Computed values

scalar-relativistic MP2 run on isolated neutral Be–Os atom pair, lowest electronic state found, classical scattering, repulsive part of the potential, vs. center-of-mass energy (remark: not checked against measurements) finished: transport cross-section σtr at E = 100 eV = 2.33 Å², transport cross-section σtr at E = 300 eV = 1.33 Å², transport cross-section σtr at E = 1000 eV = 0.627 Å², transport cross-section σtr at E = 3000 eV = 0.278 Å²
scalar-relativistic PBE0 run on isolated neutral B–Rb atom pair, lowest electronic state found, classical scattering, repulsive part of the potential, vs. center-of-mass energy (remark: not checked against measurements) finished: transport cross-section σtr at E = 100 eV = 2.55 Å², transport cross-section σtr at E = 300 eV = 1.35 Å², transport cross-section σtr at E = 1000 eV = 0.582 Å², transport cross-section σtr at E = 3000 eV = 0.236 Å²
scalar-relativistic Hartree-Fock run on isolated neutral S–Bi atom pair, lowest electronic state found, classical scattering, repulsive part of the potential, vs. center-of-mass energy (remark: not checked against measurements) finished: transport cross-section σtr at E = 100 eV = 4.75 Å², transport cross-section σtr at E = 300 eV = 2.86 Å², transport cross-section σtr at E = 1000 eV = 1.51 Å², transport cross-section σtr at E = 3000 eV = 0.764 Å²
scalar-relativistic LDA run on an isolated pair of neutral In atoms, lowest electronic state found, classical scattering by the repulsive part of the potential, by centre-of-mass energy (remark: not checked against measurements) finished: transport cross-section σtr at E = 100 eV = 5.39 Å², transport cross-section σtr at E = 300 eV = 3.54 Å², transport cross-section σtr at E = 1000 eV = 1.98 Å², transport cross-section σtr at E = 3000 eV = 1.08 Å²
scalar-relativistic Hartree-Fock run on isolated neutral Mg–Mn atom pair, lowest electronic state found, classical scattering, repulsive part of the potential, vs. center-of-mass energy (remark: not checked against measurements) finished: transport cross-section σtr at E = 100 eV = 3.05 Å², transport cross-section σtr at E = 300 eV = 1.68 Å², transport cross-section σtr at E = 1000 eV = 0.748 Å², transport cross-section σtr at E = 3000 eV = 0.341 Å²
scalar-relativistic Hartree-Fock run on isolated neutral Si–Pt atom pair, lowest electronic state found, classical scattering, repulsive part of the potential, vs. center-of-mass energy (remark: not checked against measurements) finished: transport cross-section σtr at E = 100 eV = 3.95 Å², transport cross-section σtr at E = 300 eV = 2.49 Å², transport cross-section σtr at E = 1000 eV = 1.31 Å², transport cross-section σtr at E = 3000 eV = 0.664 Å²
scalar-relativistic r2SCAN run on isolated neutral Ne–Re atom pair, lowest electronic state found, classical scattering, repulsive part of the potential, vs. center-of-mass energy (remark: not checked against measurements) finished: transport cross-section σtr at E = 100 eV = 3.33 Å², transport cross-section σtr at E = 300 eV = 1.98 Å², transport cross-section σtr at E = 1000 eV = 1.04 Å², transport cross-section σtr at E = 3000 eV = 0.520 Å²
scalar-relativistic CCSD(T) run on isolated neutral Hf–Pb atom pair, lowest electronic state found, classical scattering, repulsive part of the potential, vs. center-of-mass energy (remark: not checked against measurements) finished: transport cross-section σtr at E = 100 eV = 5.97 Å², transport cross-section σtr at E = 300 eV = 3.87 Å²
scalar-relativistic CCSD(T) run on Hg–Hg pair (neutral atoms, isolated), lowest electronic state found, classical scattering, repulsive part of the potential, vs. center-of-mass energy (remark: not checked against measurements) finished: transport cross-section σtr at E = 100 eV = 6.32 Å², transport cross-section σtr at E = 300 eV = 4.16 Å²
scalar-relativistic MP2 run on isolated neutral Sc–Xe atom pair, lowest electronic state found, classical scattering, repulsive part of the potential, vs. center-of-mass energy (remark: not checked against measurements) finished: transport cross-section σtr at E = 100 eV = 5.15 Å², transport cross-section σtr at E = 300 eV = 3.02 Å², transport cross-section σtr at E = 1000 eV = 1.50 Å², transport cross-section σtr at E = 3000 eV = 0.750 Å²
scalar-relativistic Hartree-Fock run on an isolated pair of neutral S and Sb atoms, lowest electronic state found, classical scattering by the repulsive part of the potential, by centre-of-mass energy (remark: not checked against measurements) finished: transport cross-section σtr at E = 100 eV = 4.40 Å², transport cross-section σtr at E = 300 eV = 2.58 Å², transport cross-section σtr at E = 1000 eV = 1.34 Å², transport cross-section σtr at E = 3000 eV = 0.641 Å²
scalar-relativistic Hartree-Fock run on isolated neutral Se–Cd atom pair, lowest electronic state found, classical scattering, repulsive part of the potential, vs. center-of-mass energy (remark: not checked against measurements) finished: transport cross-section σtr at E = 100 eV = 4.62 Å², transport cross-section σtr at E = 300 eV = 2.98 Å², transport cross-section σtr at E = 1000 eV = 1.67 Å², transport cross-section σtr at E = 3000 eV = 0.871 Å²